DFT results

GGA-PBEsol predicts that YLuO3 [P2_1/m] has a mean distance from the Y site to its 6 nearest neighbours of 2.306 Å.
GGA-PBE gives NbS2Cl2 [C2/m] (-2.4% uniaxial strain along [001]) a hole mass (harmonic mean over directions) of 2.128 m_e.
MACE-MPA-0 (machine-learned potential) predicts that TiSn2SiO8 [P-1] has a shear modulus (Hill average) of 110.7 GPa, a Young's modulus (Hill average) of 280.1 GPa, a Poisson's ratio (Hill average) of 0.265, a longitudinal speed of sound in a polycrystal of 7.840 km/s, a transverse speed of sound in a polycrystal of 4.432 km/s and an elastic Debye temperature of 663.1 K.
GGA-PBE predicts that Cu2GaAlO4 [P-3m1] (+2% (0001) biaxial strain) (remark: without LO-TO splitting) has a top optical phonon of 736 cm⁻¹.
vdW-DF-cx gives 1T-HfS2 [P-3m1] an elastic constant C33 of 40.96 GPa, an elastic constant C44 of 12.50 GPa and a Poisson's ratio (Hill average) of 0.203.
optB88-vdW predicts that Cd2AsBr [P3m1] has an elastic constant C44 of 3.84 GPa, a Poisson's ratio (Hill average) of 0.391, a longitudinal speed of sound in a polycrystal of 2.732 km/s, a transverse speed of sound in a polycrystal of 1.155 km/s and an elastic Debye temperature of 121.7 K.
PET-OMAD-S (machine-learned potential) gives rock-salt CsCl [Fm-3m] (+1% biaxial strain in the (001) plane) an energy relative to the unstrained cell of 0.862 meV/atom and a mean in-plane stress, positive in tension of 0.320 GPa.
revPBE+D3(BJ) gives an ultrathin sheet of Sb2S3 (under an in-plane biaxial strain of +2.4%) (remark: doubtful) a hole mass (harmonic mean over directions) of 0.535 m_e.
GW (G0W0@PBE) predicts that Si2GeO6 [C2] (+2.4% (001) biaxial strain) has a computed band gap of 7.9 eV.
MACE-MPA-0 (machine-learned potential) predicts that In5GaPAs5 [Cm] has a volume of 28 Å³ per atom.
MACE-MPA-0+D3(BJ) (machine-learned potential) gives AlB3As4 [P-6m2] a volume of 21 Å³ per atom.
PET-MAD-S 1.6+D3(BJ) (machine-learned potential) predicts that phenacite-type Ge3N4 (starting from the P63 structure) has a volume of 12 Å³ per atom.
GGA-PBEsol predicts that HfZrO4 [P-4m2] (+3.6% uniaxial strain along [001], other dimensions held) (remark: without LO-TO splitting) has a top optical phonon of 652 cm⁻¹.
r²SCAN predicts that PdSn [Pnma] has a density of states within about 0.2 eV of the Fermi level of 0.226 states/eV per atom.
GGA-PBEsol predicts that GeHf2N4 [P2_1/m] has a density of 7.960 g/cm³, a mean distance to the nearest neighbour of 1.941 Å, a lattice constant a of 7.910 Å, a lattice constant b of 3.348 Å, a lattice constant c of 8.595 Å and a β of the conventional cell of 117.1 °.
GGA-PBE gives AlInN2 [Pm] (ordering with Pm symmetry, 56% of pairs unlike) (remark: doubtful: it includes the strain energy of another functional's geometry) an energy relative to the Pm order with 44% unlike pairs of -15.78 meV/atom.